Simulation summary

At the PET-OMat-S (machine-learned potential) level, Fe2Co2Pt5Au3 (Cm) shows a ΔHf of 0.0 eV/atom.